Computed values

Within HSE06 hybrid DFT, Si_Al-H_i in θ-aluminum oxide (space group C2/m, monoclinic) (charge +1, spin 1/2, on the Al site with 4 O at a mean 1.77 Å, about C1 symmetry, nucleus: O with 1 Si at 1.70 Å and 3 Al at 2.01 to 2.13 Å, 2.15 Å from the atom with the most spin) (remark: this charge is never the stable one) is found to have a ¹⁷O HFC principal value Aii (lowest in magnitude) of -29.7 MHz, an intermediate-magnitude principal value of the ¹⁷O hyperfine tensor of -29.7 MHz, a ¹⁷O principal hyperfine coupling constant (largest in magnitude) of -54.0 MHz and a core contribution to the ¹⁷O Fermi contact term of 5.72 MHz.
Ag on Zn's site next to Mg on Zn's site in wurtzite ZnO (space group P63mc) (charge +1, spin 1, about C1 symmetry, nucleus: Zn with 4 O at 1.95 to 2.01 Å, 3.41 Å from the atom with the most spin) was studied in PBEsol on HSE06 geometries, where its quadrupole coupling constant of ⁶⁷Zn equals 7.93 MHz and its N↑ − N↓ in the atom's Voronoi cell equals 0.012 electrons.
the reaction Ir(MeCp)(cod)* → Ir(cod)* + (MeCp)* on Ir(111) precovered with 5.6 CO per nm² (1.61 nm² cell, cod: 1,5-cyclooctadiene) was studied in RPBE//rev-vdW-DF2 (remark: DFT didn't follow the whole path; the clean surface's value is doubtful), where its ΔETS relative to the clean surface (gas-phase reference for both) equals 1.14 eV.
The etch step (*Ge)2(*GeCl)GeCl + H2O(g) → (*Ge)2GeCl(OH) + *GeHCl (H2O breaking the Ge-Ge dimer bond) on Cl-Ge(100) surface (2×1, 1 Cl on each dimer atom) (A_cell = 1.28 nm²) was studied in transition-state theory on rev-vdW-DF2//r2SCAN+rVV10 (remark: r2SCAN+rVV10 missed its lab check on barriers), where its log10(k/s⁻¹) for barrier crossing from the adsorbed state at 25 °C equals -9.0, its log10(k/s⁻¹) for barrier crossing from the adsorbed state at 250 °C equals 0.0 and its log10(k/s⁻¹) for barrier crossing from the adsorbed state at 600 °C equals 4.7.